| Compound | Space group | Functional | Formation energy [eV/atom] | expt. |
|---|---|---|---|---|
| Ti2B2N | R-3m | r²SCAN | -1.37 | - |
| Ga5Al5BiSb7As2 | P1 | r²SCAN | -0.27 | - |
| gamma-LiV2O5 | - | r²SCAN+U | -2.44 | - |
| Bi3Rh3O11 | Pn-3 | GGA-PBEsol | -1.07 | - |
| Sc3Hf3Os4Ir2 | P4/mmm | r²SCAN | -0.86 | - |
| LiZnInN2 | P-4m2 | HSE | -0.10 | - |
| SnGe2O6 | P4_2/mnm | r²SCAN | -1.79 | - |
| pavonite (AgBi3S5) | - | r²SCAN+rVV10 | -0.40 | formation enthalpy = -323.4 kJ/mol, or -0.3724 eV/atom (298 K, EMF) |
| Pb6TiO8 | P2_1/c | r²SCAN | -1.63 | - |
| CoTiSe | R3m | r²SCAN | -0.43 | - |
| KNaFeGeO4 | I-4 | r²SCAN+U | -1.90 | - |
| Cu2SnO3 | P-1 | r²SCAN | -1.06 | - |
| BaMgSnBi | I4/mmm | r²SCAN+rVV10 | -0.66 | - |
| SrIrO4 | Cm | r²SCAN | -1.47 | - |
| Zr2B2N | R-3m | GGA-PBEsol | -1.37 | - |
| Lu6RhN4 | I4/mmm | r²SCAN | -1.67 | - |